compound  space group  system  functional  energy in PBE above the mixture of its competing phases [meV per atom]
tetragonal LiSn2  P4/mmm  compare: mixture  PBE against the same mixture  10